Computed values

Mo impurity in the coherent twin boundary (Σ3 [1-10](111) symmetric tilt) of FCC Cu, substituting for Cu, 6.02 solute atoms per nm² / r2SCAN (remark: the solute's site lies off the boundary plane) / shortest Mo-Cu contact: 2.53 Å / q_Bader(Mo solute): 0.56 e / Δδ_n (normal expansion, relative to clean GB): 0.20 Å